Crystal; Symmetry; Method; Remark; E_form [eV atom⁻¹]
Mg2SSe; C2/c; PET-MAD-S 1.6 (machine-learned potential); -; -1.6
orthorhombic Cs2Rb2TeSe; No. 74; vdW-DF; doubtful: it includes the strain energy of another functional's geometry; -1.3